First-principles data

With r2SCAN+rVV10, we obtain for SiMe3(NHSiMe3) adsorbed on Ir(111), with a quarter layer of O in fcc hollows (2×2) (molecularly adsorbed at 0.98 per nm²) (remark: not checked against measurements) a binding energy to the surface (negative if bound) of -1.27 eV. Calculations on SiH4 adsorbed on bare β-Si3N4(10-10) (coverage 0.76 per nm², intact) with r2SCAN+rVV10 (remark: not checked against measurements; at best metastable, as a reacted form is lower in r2SCAN+rVV10) yield a binding energy to the surface (negative if bound) of -0.64 eV. Calculations on GaMe3 adsorbed on Si(100)-(2×1), with one H on each dimer atom (molecularly adsorbed at 0.85 per nm²) with r2SCAN+rVV10 (remark: not checked against measurements; at best metastable, as a reacted form is lower in r2SCAN+rVV10) yield a binding energy to the surface (negative if bound) of -0.47 eV. With HSE06-D3//r2SCAN+rVV10, we obtain for adsorbed SiF2 on amorphous HfO2 at an OH coverage of 6.7 groups per nm² (molecularly adsorbed at 0.84 per nm²) (remark: not checked against measurements; one small patch, and a learned potential made the glass) a binding energy to the surface (negative if bound) of -1.32 eV. Calculations on Al(CH3)3 adsorbed on Al/Ni-terminated NiAl(110) precovered with 1.2 iPr-amd per nm² (1.64 nm² cell, iPr-amd: N,N'-diisopropylacetamidinate) with optB88-vdW//rev-vdW-DF2 (remark: the same calculation in rev-vdW-DF2 missed its lab check on clean surfaces) yield a ΔE_ads (negative for stable adsorption) of -0.61 eV. With ωB97M-V//r2SCAN+rVV10, we obtain for P(NMe2)3 adsorbed on α-cristobalite SiO2(101) with 4.9 single silanols per nm² (coverage 0.61 per nm², intact) (remark: the same calculation in r2SCAN+rVV10 missed its lab check) a binding energy to the surface (negative if bound) of -0.97 eV. With r2SCAN+rVV10//rev-vdW-DF2, we obtain for Ni/Si-terminated NiSi(111) with adsorbed CH3CN (remark: the same calculation in rev-vdW-DF2 missed its lab check) a ΔE_ads (negative for stable adsorption) of -2.13 eV and a formation energy relative to CH4(g), NH3(g) and H2(g) of 1.70 eV. Calculations on NF3 adsorbed on TiN(111) terminated by a complete O layer on the sites of the next N layer (molecularly adsorbed at 1.08 per nm²) with r2SCAN+rVV10 (remark: not checked against measurements; an idealized termination; at best metastable, as a reacted form is lower in r2SCAN+rVV10) yield a binding energy to the surface (negative if bound) of -0.21 eV. Calculations on NH3 adsorbed on a free monolayer of WSe2 (coverage 0.66 per nm², intact) with r2SCAN+rVV10 (remark: not checked against measurements) yield a binding energy to the surface (negative if bound) of -0.16 eV. With optB88-vdW//rev-vdW-DF2, we obtain for PF3 on Ru(0001) with 9.8 preadsorbed O atoms per nm² (in-plane cell area 1.02 nm²) (remark: the same calculation in rev-vdW-DF2 missed its lab check on clean surfaces) a ΔE_ads (negative for stable adsorption) of -1.43 eV and an adsorption energy difference from the bare surface (positive if weaker) of 0.37 eV. Calculations on H2 adsorbed on Mo(110) with rev-vdW-DF2 (remark: this method missed its lab check) yield a ΔE_ads (negative for stable adsorption) of -0.40 eV. With rev-vdW-DF2//r2SCAN+rVV10, we obtain for HCOOH on the hydroxylated (-111) facet of monoclinic-phase ZrO2 bearing 4.5 bridging OH nm⁻² (molecularly adsorbed at 0.75 per nm²) (remark: not checked against measurements; at best metastable, as a reacted form is lower in r2SCAN+rVV10; a bond of the surface opens) a binding energy to the surface (negative if bound) of -0.88 eV. Calculations on CF4/H:4H-SiC(0001), with each top-layer Si bonded to a single H (molecularly adsorbed at 1.02 per nm²) with r2SCAN+rVV10 (remark: not checked against measurements) yield a binding energy to the surface (negative if bound) of -0.14 eV. With r2SCAN+rVV10//rev-vdW-DF2, we obtain for HCN adsorbed on W(110) (remark: the same calculation in rev-vdW-DF2 missed its lab check) a ΔE_ads (negative for stable adsorption) of -4.06 eV and a formation energy relative to CH4(g), NH3(g) and H2(g) of -0.47 eV. With optB88-vdW//rev-vdW-DF2, we obtain for adsorbed Co(CH2CHCH2)(CO)3 on CoSi(100) (mixed Co/Si termination, CO precoverage 3.8 nm⁻²) (in-plane cell area 1.56 nm²) (remark: the same calculation in rev-vdW-DF2 missed its lab check on clean surfaces) a ΔE_ads (negative for stable adsorption) of -2.17 eV. Calculations on Al/Ir-terminated IrAl(110) with adsorbed Al(CH3)ClF with RPBE//rev-vdW-DF2 (remark: the same calculation in rev-vdW-DF2 missed its lab check) yield a ΔE_ads (negative for stable adsorption) of -1.15 eV and an E_form (ref. Al(s), CH4(g), HCl(g), HF(g), H2(g)) of -2.81 eV.